First-principles data

r²SCAN, of the electrons alone, at long wavelengths gives trigonal KSc2AsS2 (P-3m1) a refractive index of 2.847 and a birefringence of 0.787.

PBEsol, of the electrons alone, at long wavelengths gives orthorhombic Ti2NbO2N3 (Cmcm) a refractive index of 3.281 and a birefringence of 0.946.

r²SCAN, of the electrons alone, at long wavelengths predicts that AgBiS2 (R-3m) has a refractive index of 3.828 and a birefringence of 0.473.

r²SCAN, of the electrons alone, at long wavelengths gives monoclinic Na2MgGeO4 (Pc) a refractive index of 1.610 and a birefringence of 0.013.